Computed values

YSc4Al5 (space group P4/mmm) was studied in r²SCAN, where its avg. Bader charge (Y) equals 1.29 e, its avg. Bader charge (Sc) equals 1.28 e and its avg. Bader charge (Al) equals -1.29 e. Within r²SCAN, SrNi6Ge4 (space group #187) is found to have an avg. Bader charge (Sr) of 1.30 e, an avg. Bader charge (Ni) of -0.13 e and an avg. Bader charge (Ge) of -0.13 e. Within r²SCAN, CaLa2GaO (space group #123) is found to have an avg. Bader charge (Ca) of 1.25 e, an avg. Bader charge (La) of 1.16 e, an avg. Bader charge (Ga) of -2.07 e and an avg. Bader charge (O) of -1.50 e. La3Cu4Al4 (space group #217) was studied in r²SCAN, where its avg. Bader charge (La) equals 1.33 e, its avg. Bader charge (Cu) equals -1.95 e and its avg. Bader charge (Al) equals 0.96 e. Within r²SCAN, Ta2Ru5CuB2 (space group #127) is found to have an avg. Bader charge (Ta) of 1.49 e, an avg. Bader charge (Ru) of -0.48 e, an avg. Bader charge (Cu) of -0.02 e and an avg. Bader charge (B) of -0.29 e. Within r²SCAN+U, AcWO4 (space group #15) is found to have an avg. Bader charge (Ac) of 2.36 e, an avg. Bader charge (W) of 2.79 e and an avg. Bader charge (O) of -1.29 e. Rh5In7 (space group #107) was studied in r²SCAN, where its avg. Bader charge (Rh) equals -0.74 e and its avg. Bader charge (In) equals 0.53 e. Within r²SCAN, CaRuRhP2 (space group #119) is found to have an avg. Bader charge (Ca) of 1.40 e, an avg. Bader charge (Ru) of -0.17 e, an avg. Bader charge (Rh) of -0.36 e and an avg. Bader charge (P) of -0.44 e. Within r²SCAN, PtZnGa (space group #129) is found to have an avg. Bader charge (Pt) of -1.26 e, an avg. Bader charge (Zn) of 0.51 e and an avg. Bader charge (Ga) of 0.75 e. Within r²SCAN, Co4RhPd (space group #216) is found to have an avg. Bader charge (Co) of 0.16 e, an avg. Bader charge (Rh) of -0.31 e and an avg. Bader charge (Pd) of -0.34 e. Pd2GeO6 (space group #58) was studied in r²SCAN, where its avg. Bader charge (Pd) equals 1.55 e, its avg. Bader charge (Ge) equals 2.51 e and its avg. Bader charge (O) equals -0.93 e. Within r²SCAN+U, Ba2Ni3O8 (space group C2/m) is found to have an avg. Bader charge (Ba) of 1.60 e, an avg. Bader charge (Ni) of 1.54 e and an avg. Bader charge (O) of -0.98 e. Within r²SCAN+rVV10, Bi2AsSe (space group #166) is found to have an avg. Bader charge (Bi) of 0.73 e, an avg. Bader charge (As) of -0.71 e and an avg. Bader charge (Se) of -0.75 e. SrMgPd2Al (space group #119) was studied in r²SCAN, where its avg. Bader charge (Sr) equals 1.38 e, its avg. Bader charge (Mg) equals 1.51 e, its avg. Bader charge (Pd) equals -2.04 e and its avg. Bader charge (Al) equals 1.19 e. K2AuBr2Cl2 (space group #69) was studied in r²SCAN+rVV10, where its avg. Bader charge (K) equals 0.86 e, its avg. Bader charge (Au) equals 0.52 e, its avg. Bader charge (Br) equals -0.52 e and its avg. Bader charge (Cl) equals -0.59 e. KCeMgBr6 (space group #163) was studied in r²SCAN+U, where its avg. Bader charge (K) equals 0.87 e, its avg. Bader charge (Ce) equals 2.01 e, its avg. Bader charge (Mg) equals 1.72 e and its avg. Bader charge (Br) equals -0.77 e.